Crystal, Symmetry, System, Functional, Remark, Result
Si2NCl5, P21/c, "(010) surface, ending in Cl over Cl and Cl, from the bulk band edges", r²SCAN+rVV10, -, electron affinity 1.86 eV
magnesium tantalate (MgTa₂O₆), Pbcn, Mg self-interstitial (Mgᵢ), r²SCAN with HSE06 band edges, further charges may be stable, (2+/1+) level relative to the valence band maximum 4.90 eV; (2+/1+) level's depth below the conduction band minimum 0.86 eV; (1+/0) level relative to the valence band maximum 4.98 eV; (1+/0) level's depth below the conduction band minimum 0.78 eV
defect chalcopyrite HgAl2Se4, I-4, "Li on Hg's site, in the growth that favours it most", r²SCAN with HSE06 band edges, further charges may be stable, formation energy (EF = Eg/2) 0.34 eV
Li₂In₂SiSe₆, Cc, "Li on the In site (Li_In), at (0.34, 0.07, 0.01) on Wyckoff site 4a, growth optimized to form this defect", r²SCAN+rVV10 with HSE06 band edges, further charges may be stable, "E_f(q = 0, EF = E_VBM) 1.97 eV; E_f(q = -1, EF = E_VBM) 2.50 eV; E_f(q = -2, EF = E_VBM) 3.64 eV"